amorphous SiO₂ surface bearing 4.1 OH groups per nm², reaction [C11H19O2]* + Ru(tmm)(CO)3 → [C11H19O2]Ru(tmm)(CO)2* + CO (Ru(tmm)(CO)3 = tricarbonyl(trimethylenemethane)ruthenium) at a full inhibitor layer of 2,2,6,6-tetramethyl-3,5-heptanedione (enol) (bound by Hthd + OH* → C11H19O2* + H2O; 1.4 per nm²), lateral cell area 1.45 nm², under 10 Pa of gas by transition-state theory on rev-vdW-DF2//r2SCAN+rVV10 (remark: not checked against measurements; an unconfirmed saddle; one patch of a glass that a learned potential made; the reference layer relaxed to a lower form; the slab has a lower form; with estimated vibrations) -> log10 k_fwd (k_fwd in s⁻¹, adsorbed reactant) at 250 °C -11.3